Q: What does DFT-r2SCAN give for a Ga2Se5(0 0 1) slab in C2, monoclinic?
A: The surface energy is 0.07 J/m2.

Task: estimate the DFT-r2SCAN result for a LaIrO3(0 1 1) slab in Pnma, orthorhombic (remark: may be polar).
Answer: surface energy 1.57 J/m2

Q: What does r²SCAN+rVV10 give for a Pt4Ge3As2Te3(2-1-13) slab in R3, rhombohedral?
A: The surface energy is 1.33 J/m2.

Task: estimate the DFT-r2SCAN result for a CaGa2Si2As2(01-18) slab in R-3m, rhombohedral.
Answer: surface energy 0.99 J/m2

Task: estimate the DFT-r2SCAN result for a NbWGeSi3(0 0 1) slab in P4mm, tetragonal.
Answer: surface energy 1.87 J/m2

Q: What does r²SCAN+rVV10 give for a Cs2Te2S(1 0 1) slab in Pnma, orthorhombic?
A: The surface energy is 0.25 J/m2.

Q: What does DFT-PBEsol give for a ScHfC2(10-14) slab in R-3m, rhombohedral?
A: The surface energy is 1.77 J/m2.

Task: estimate the DFT-r2SCAN result for a SrZrTeO6(2-1-12) slab in P312, trigonal.
Answer: surface energy 0.98 J/m2